{"formula": "CuPN2", "sg": "I-42d", "xc": "GLLB-SC", "theoretical minimum vertical band gap [eV]": 4.267}
{"formula": "CaZn2O3", "sg": "I-4m2", "xc": "DFT (PBEsol)", "ΔHf [eV/atom]": -1.9}
{"formula": "C5H10N2O5", "sg": "C2/c", "case": "at 0.5 GPa", "xc": "HSE06+D3(BJ)", "electron band mass [mₑ]": 6.30}
{"formula": "TlSb2", "sg": "P6/mmm", "case": "constrained to the TlBi2 lattice", "xc": "r2SCAN meta-GGA", "average nearest-neighbor distance ⟨dNN⟩ [Å]": 3.339, "Sb-site bond length averaged over the 11 nearest neighbours [Å]": 3.546}